Within r2SCAN+U, monoclinic MnFeF$_{5}$ [C2/c] is found to have a compression modulus of 83 GPa.
BePtS2 [P42/mmc] was studied in DFT-r2SCAN, where its compression modulus equals 116 GPa.
monoclinic B$_{3}$O$_{2}$F$_{5}$ [P2$_{1}$/c] was studied in DFT-r2SCAN, where its compression modulus equals 20 GPa.
PdMoO4 [Cmmm] was studied in r2SCAN+U, where its compression modulus equals 219 GPa.
Within DFT-r2SCAN, MgSnP2 [I-42d] is found to have a compression modulus of 63 GPa.
Within r2SCAN+rVV10, SnBi6Sb2Se [Imm2] is found to have a compression modulus of 36 GPa.
Within DFT-r2SCAN, hexagonal CoWN$_{2}$ [P6$_{3}$/mmc] is found to have a compression modulus of 288 GPa.
Experiment gives CuInS2 (chalcopyrite, I-42d) a bulk modulus of 71.1 GPa. trigonal CuInS$_{2}$ [P3m1] was studied in DFT-r2SCAN, where its compression modulus equals 82 GPa.
hexagonal MnCr₂C₃ [P6̄2m, #189] (without spin polarization) was studied in DFT-r2SCAN, where its compression modulus equals 368 GPa.
monoclinic Pb$_{2}$SnGeTe$_{4}$ [Cm] was studied in r2SCAN+rVV10, where its compression modulus equals 35 GPa.
tetragonal FeCo$_{6}$Ni$_{3}$ [P4/mmm] was studied in DFT-r2SCAN, where its compression modulus equals 213 GPa.
Within DFT-r2SCAN, OsIr7Al8 [Pm-3m] is found to have a compression modulus of 254 GPa.